Crystal  Space group  Method  Remark  Energy relative to the composition-weighted average of NaF and NaBr in their Fm-3m forms [meV/atom]
Br3FNa4  No. 221  MS2  doubtful: it includes the strain energy of another functional's geometry  128.9